First-principles data

Sn4HfS4Se6 (space group P3m1), lattice parameters set to Sn4GeS4Se6 values by HSE06+D3(BJ) => computed smallest valence-to-conduction band gap at the same k-point 1.767 eV
Cu2GeSTe2 (space group Imm2) by PET-OMat-S (machine-learned potential) => lowest Γ-point phonon frequency excluding acoustic modes (imaginary reported as negative) 51.14 cm^-1
Sc2C3N6 (space group R-3c) by SevenNet-l3i5 (machine-learned potential) => lowest Γ-point phonon frequency excluding acoustic modes (imaginary reported as negative) 80.57 cm^-1
In4GeSb2Te (space group I-42m) by CAM-B3LYP => volume per atom 33.8 Å3/atom
L12 Fe3Ga by r²SCAN => magnetic moment per atom 1.81 μ_B/atom
VSi (vanadium silicide) (space group P213) by r²SCAN => volume per atom 13.1 Å3/atom
Ag3TaS3Te (space group R3m) by GGA-PBEsol (remark: doubtful) => electron effective mass m* 0.62 mₑ
BaSrTi2O6 (space group Fm-3m) by r2SCAN+D3(BJ)-ATM => volume per atom 12.3 Å3/atom